DFT results

Formula; Case; Method; Remark; Result
reaction Ru(CH3)Cp(CO)2* → Ru(cyclo[CCHCHCHCH])(CH3)(CO)2* + H* on Ru(0001) precovered with 6.3 CH3 per nm²; supercell area of 1.59 nm²; rev-vdW-DF2; "this method missed its lab check on clean surfaces' barriers; the layer rearranges into a higher form than its reference, and a lower one may exist; the search may have missed a lower arrangement of the layer"; "intrinsic activation energy of the surface step, from the adsorbed reactant 0.48 eV; coverage-induced shift of the transition-state energy from its clean-surface value, both relative to the gas phase 1.89 eV"
HCOOH* → HCOO* + H*, Rh(111), 2.5 Me-amd nm⁻² precoverage; 1.57 nm² cell, Me-amd: N,N'-dimethylacetamidinate; RPBE//rev-vdW-DF2; -; "intrinsic activation energy of the surface step, from the adsorbed reactant 0.77 eV; reverse reaction barrier with respect to separately adsorbed products 0.82 eV"